First-principles data

We ran r2SCAN ΔSCF on r2SCAN+rVV10 geometries on an O atom (in C2F3O2; bonded to C; accepting an H bond from O) of reacted CF3COOH (split into C2F3O2 (on Al) and H (on O)) on bare α-Al2O3(0001) (coverage 0.73 per nm²) (remark: not checked against measurements; other products may be lower) and found that its initial-state O 1s chemical shift referenced to C-bonded O in the free CF3COOH molecule is -0.67 eV.

When electron ionization of gaseous P(SiH3)3 with neutral loss of P(SiH3)2 to leave SiH3⁺ and 2 free electrons is calculated with PBE0-D3(BJ)//ωB97X-D3(BJ) (remark: not checked against measurements), the Eth (thermochemical, 0 K) is 11.31 eV.

We ran transition-state theory on ωB97M-V//r2SCAN+rVV10 on the reaction [CHO2]* + HfCl4 → Cl* + [CHO2]HfCl3 at a full inhibitor layer of HCOOH (bound by HCOOH + OH* → CHO2* + H2O; 4.1 per nm²) on amorphous SiO2 with 4.1 OH/nm² (surface cell area 1.45 nm², p = 10 Pa) (remark: not checked against measurements; from a constrained structure, not a true saddle; one patch of a glass that a learned potential made; the slab has a lower form; with estimated vibrations) and found that its log10 of the net rate per site in s⁻¹ at 150 °C, ignoring competing reactions is -3.3, its log10 of the net rate per site in s⁻¹ at 250 °C, ignoring competing reactions is -0.7 and its log10 of the net rate per site in s⁻¹ at 350 °C, ignoring competing reactions is -0.7.

When Ti2Ni-type CoHf2 (r²SCAN geometry) is calculated with r2SCAN, the ρλ at constant λ is 25.6 ×10⁻¹⁶ Ω m².

When CH2CNCH_ads → CH2CNC_ads + H_ads on aluminum-terminated RuAl(100) is calculated with harmonic transition-state theory on rev-vdW-DF2 (remark: this method missed its lab check on barriers; the program warned about an electronic state; the barrier may be far too high, as the path may not begin at the reactant's lowest pose), the log10(k1/s⁻¹), forward step, T = 200 °C is 0.0, the log10(k1/s⁻¹), forward step, T = 300 °C is 2.5, the log10(k1/s⁻¹), forward step, T = 400 °C is 4.2 and the log10 of the reverse rate coefficient in s⁻¹ per surface site at 300 °C, for unit coverages of the reacting species is 8.1.

When a Cl atom (bonded to 3 Rh of the surface; one of 2 alike) of reacted SOCl2 (split into OS (on Rh) and 2 × Cl (on Rh)) on Rh(111) (clean surface) (adsorbed at an areal density of 1.01/nm²) is calculated with PBEsol ΔSCF on r2SCAN+rVV10 geometries (remark: not checked against measurements; other products may be lower), the ΔEB(Cl 2p3/2) relative to S-bonded Cl in SOCl2 gas with the surface's pre-adsorption work function added is -2.44 eV.

When a substitutional copper impurity at the gallium site (Cu_{Ga}) in zinc blende AsGa (F-43m) (ground-state structure at each charge state q) is calculated with DD-r2SCAN, the charge-state transition level (−1/−2) referenced to the VBM is 0.57 eV, the pressure coefficient of ε(-1/-2) − EV is 7 meV/GPa and the pressure dependence of the (-1/-2) level depth below EC, d(EC − ET)/dP is 107 meV/GPa. Experiment gives AsGa (F-43m) a defect level above the valence band of 0.15 eV (for Cu, double acceptor, first ionization level).

When an antiparallel bilayer of SnS2 on GaS with its upper layer shifted 1/6 of the cell's long diagonal from AbbA AcB stacking (sites lettered from the bottom, anions in capitals, strained to a common lattice, AbbA BaC is at 1/3) is calculated with r2SCAN+rVV10 (remark: not checked against measurements), the total energy minus that of the AbbA BaC structure is 42.53 meV per unit cell, the vdW gap d_vdW (atomic plane to atomic plane) is 3.514 Å and the potential step ΔV (upper minus lower vacuum) is -16.1 mV.

We ran scalar-relativistic LDA on a single gas-phase pair of neutral He and Ni atoms (head-on approach along the lowest potential curve found, at the stated c.m. energy) (remark: not checked against measurements) and found that its internuclear separation at closest approach for E = 1 eV is 1.206 Å, its internuclear separation at closest approach for E = 3 eV is 1.085 Å, its internuclear separation at closest approach for E = 10 eV is 0.915 Å, its internuclear separation at closest approach for E = 30 eV is 0.734 Å, its internuclear separation at closest approach for E = 100 eV is 0.524 Å and its internuclear separation at closest approach for E = 300 eV is 0.3609 Å.

We ran harmonic transition-state theory on r2SCAN+rVV10//rev-vdW-DF2 on decomposition of adsorbed NH2NH to adsorbed NH2 and adsorbed NH on the Ru(10-15) surface (remark: the same calculation in rev-vdW-DF2 missed its lab check on barriers) and found that its log10(k1/s⁻¹), forward step, T = 200 °C is 6.9, its log10(k1/s⁻¹), forward step, T = 300 °C is 8.1, its log10(k1/s⁻¹), forward step, T = 400 °C is 8.9 and its log10 of the reverse rate coefficient in s⁻¹ per surface site at 300 °C, for unit coverages of the reacting species is -10.9.

We ran PBEsol on P42/nmc ZrO2 containing 1.56% uncompensated V_O per O site (epitaxially constrained to the polar phase's +2% biaxially strained (111) plane, in its own most stable orientation, Zr32O63 cell) (remark: the same calculation in r2SCAN+rVV10 missed its lab check; functionals disagree widely) and found that its mean static k value at fixed strain is 76.0, its out-of-plane static permittivity at fixed strain, fourfold axis about 55° from the film normal is 33.3, its minimum principal value of the static relative permittivity tensor at fixed strain is 19.0, its intermediate principal low-frequency dielectric constant at constant strain, ionic plus electronic is 44.1 and its highest principal static relative permittivity at constant strain is 165.1.

We ran r2SCAN+rVV10 on a Si3≡Si• dangling bond near the SiO2/Si(001) interface, model 3 (0.8 Å into the Si from interface 2, total charge 0, reaction: Si• + H2 → Si-H + H) (remark: one path at one site in one model; a doubtful saddle; no saddle lies above both ends; the same calculation in HSE06 missed its lab check) and found that its forward reaction barrier is 1.07 eV.